{"formula": "Cu", "sg": "No. 225", "case": "pair of substitutional Si and S atoms on the Cu sublattice, supercell of 108 sites, relaxed pair distance 5.24 Å, unrelaxed 5.05 Å, 1 shared host neighbour", "xc": "DFT-r2SCAN", "minimum S-Cu distance [Å]": 2.44, "distance of the sulfur atom from its nominal lattice position [Å]": 0.15}